Calculated properties

## Fe5Co2Pt in R3m
EAM (force field) results
B0: 218 GPa

## BaAu3Ni2 in P6/mmm
HSE06 results
computed band gap: 0.00 eV

## SiP2O7 (silicon pyrophosphate) in P63/m, +2% biaxial strain in the (0001) plane
WC results
electron band mass: 0.67 m_e

## IrSb in F-43m
HSE06 results
computed band gap: 0.00 eV

## Hf4BC3 in Pm-3m, +2.4% uniaxial strain along [111]
PBEsol results
atomic volume: 12.7 Å3/atom

## WSTe in Aem2
r2SCAN+rVV10 results
ρ: 8.698 g/cm³
average nearest-neighbour interatomic distance: 2.524 Å
a: 13.62 Å
lattice parameter b: 3.339 Å
unit-cell edge length c: 5.767 Å
avg. NN distance at the W site (3 neighbors): 2.406 Å

## Ga2In4P5As in P3m1
GFN1-xTB (tight binding) results
atomic volume: 25.0 Å3/atom

## Zr3Au2In in P4/mmm
PBEsol results
atomic volume: 19.7 Å3/atom